N$_2$O(ads) on (CH$_3$)$_3$CN-precovered Mo(110) with a (CH$_3$)$_3$CN areal density of 2.9 × 10^14 cm⁻², surface cell area 1.75 nm² by RPBE//rev-vdW-DF2 (remark: the same calculation in rev-vdW-DF2 missed its lab check on clean surfaces; an adsorbed state may be short-lived; it may split as it lands) -> ΔE$_{ads}$ (negative for stable adsorption) -1.23 eV
BN (F-43m), Bi on B's site, with the pure elements as reservoirs by rev-vdW-DF2 with HSE06 band edges (remark: not converged with the cell's size; not checked against measurements) -> ΔH$_f$ (E$_F$ = E$_{VBM}$ + E$_g$/2) 17.02 eV, defect charge state q (E$_F$ at midgap) 1 e
baddeleyite-type HfO$_2$, substitutional Ag on the Hf site, charge -2, spin 1/2, about C1 symmetry, nucleus: Ag with 4 O at 2.06 to 2.23 Å, part of the defect and with the most spin by PBEsol on HSE06 geometries -> N↑ − N↓ in the atom's Voronoi cell 0.452 electrons
rearranged form of bare C54-TiSi$_2$(001), after adsorbing 3.8 F per nm², removal of one surface atom as TiF(g), 1.57 nm² surface cell by RPBE//r2SCAN+rVV10 (remark: not checked against measurements; a rebuilt layer, which a real surface needn't reach; an upper bound) -> E$_{rem}$, lowest value among the sites found, any ligands sourced from the surface 5.22 eV
polar Pca2₁ phase of HfO$_2$ with 6.25 cat.% In and compensating vacancies on 1.56% of O sites, (001) film with ε$_{xx}$ = ε$_{yy}$ = -2% in the film plane, one Hf$_{30}$In$_2$O$_{63}$ SQS supercell, all polar units switched together via the tetragonal phase by PBEsol (remark: not checked against measurements) -> activation barrier for ferroelectric switching 59.1 meV per formula unit, E$_{reversed}$ − E$_{initial}$ (dopants fixed in place) -3.0 meV per formula unit, c-axis spontaneous polarization, half the polarization change on switching 55.9 μC/cm2
Al$_2$O$_3$ (amorphous, 7.2 surface OH per nm²), surface Al atom (bonded to 4 O, and to N of the adsorbate; 1.7 Å below the adsorbate-free surface's top heavy atom) beside intact adsorbed Mo(NtBu)2(NMe2)2, coverage 0.45 × 10¹⁴ cm⁻² by HSE06 ΔSCF on r2SCAN+rVV10 geometries (remark: its lab check passed, but had no case like this; one small patch, and a learned potential made the glass; the surface is metastable, as it has a lower form; its calibration, in a metal, may not carry over; at best metastable, as a reacted form is lower; a bond of the surface opens) -> BE(Al 2p3/2) relative to E$_{vac}$ of the surface prior to adsorption (single-line experimental calibration) 79.55 eV
HfZrO$_4$ (No. 7), substitutional Ta on the Hf site next to substitutional Si on the Hf site, polar orthorhombic phase, Hf and Zr in alternate (001) planes, charge 0, spin 1/2, about C1 symmetry, nucleus: O with 2 Zr at 2.08 to 2.13 Å and 1 Ta at 2.14 Å, 2.14 Å from the atom with the most spin by r2SCAN on HSE06 geometries (remark: this charge is never the stable one) -> ¹⁷O quadrupolar coupling constant C$_Q$ 0.96 MHz, N↑ − N↓ in the atom's Voronoi cell 0.040 electrons
H-terminated Si(100)-(2×1) (one H per dimer atom), band of the symmetric C-H stretch of CH3 bonded to N (2 modes per cell) at the reacting site after the step Si-H* + Mo(NtBu)2(NMe2)2 → Si-Mo(NtBu)2(NMe2)* + HNMe2, cell area 1.2 nm² by PBEsol (remark: the product may have lower forms) -> harmonic band position averaged over modes with intensities as weights 2887 cm⁻¹
mixed OH- and H-terminated Ge(100)-(2×1), one of each on every dimer, OH all on one side of the dimer row, reaction O-H* + Ta(NMe2)5 → O-Ta(NMe2)4* + HNMe2 (first ligand exchange), 1.28 nm² surface cell by transition-state theory on HSE06-D3(BJ)//r2SCAN+rVV10 with a ωB97M-V cluster correction (remark: r2SCAN+rVV10 missed its lab check on barriers) -> common logarithm of the rate constant in s⁻¹ for the adsorbed reactant to cross the barrier at 100 °C 11.1, common logarithm of the rate constant in s⁻¹ for the adsorbed reactant to cross the barrier at 200 °C 11.4, common logarithm of the rate constant in s⁻¹ for the adsorbed reactant to cross the barrier at 300 °C 11.6, common logarithm of the rate constant in s⁻¹ for the adsorbed reactant to cross the barrier at 400 °C 11.7
pristine rutile TiO$_2$(110), reaction Ti(acnac)2* + Hacnac(g) → Ti(acnac)3* + H* (on O) (acnac = 4-iminopent-2-en-2-olate) at a top Ti atom (originally bonded to 5 O), 1.15 nm² surface cell by ωB97M-V//r2SCAN+rVV10 (remark: not checked against measurements; a state may be metastable; crowded by its periodic images; sensitive to the slab's thickness) -> ligand uptake energy (negative = exothermic) -0.87 eV
α-cristobalite SiO$_2$(101) slab bearing 4.9 single silanols (≡Si-OH) per square nanometer of surface, band of the bend of OH bonded to Si (the lower in wavenumber of 2 such; one mode per cell) at the reacting site after the step O-HfCl3* + iPrOH → O-HfCl2(OiPr)* + HCl (earlier: HfCl4 binds at O-H and loses Cl as HCl), cell area 1.6 nm² by r2SCAN+rVV10 (remark: the product may have lower forms) -> fraction of the band's vibrational character from the assigned motion 69 %
β-SiC, substitutional Al on the Si site next to substitutional Al on the Si site, most favourable atomic arrangement for each defect charge by r2SCAN (remark: the pair may not be bound; not checked against measurements) -> defect relaxation volume in charge state -2 at E$_F$ = E$_{VBM}$ 7.7 Å³, Ω$_{rel}$ for q = -2 with E$_F$ at the conduction-band minimum 8.6 Å³, biaxial strain coefficient of the defect formation energy ((001) plane, tensile positive), lowest value over all orientations, charge state -2, Fermi energy at the valence-band edge -152 meV/%, maximum dE_f/dε over defect orientations for biaxial tensile strain in the (001) plane, q = -2, E$_F$ at the VBM -140 meV/%, minimum ∂E$_{form}$/∂ε over orientations, uniaxial tension along [110] with lateral relaxation, charge state -2, Fermi level at E$_v$ -81 meV/%, maximum strain derivative of the defect formation energy over orientations, uniaxial tension along [110], charge state -2, Fermi level at the VBM -70 meV/%